Simulation summary

Formula, Space group, Functional, "⟨d_NN⟩ (Lu site, 6-fold coordination) [Å]"
Ta2AlLuO8, No. 10, HSE06, 2.194
GaInLu4N6, No. 10, HSE06, 2.351
WLuMgCaO6, No. 8, r²SCAN, 2.192